At the r²SCAN+rVV10 level, PtSb2Sr6 in P-62m, hexagonal shows a logarithmic derivative of the magnetic moment with respect to volume of 0.65 and a B of 34.7 GPa.
At the r2SCAN level, C14 FeBe2 in P63/mmc shows a logarithmic derivative of the magnetic moment with respect to volume of 0.87 and a B of 154 GPa.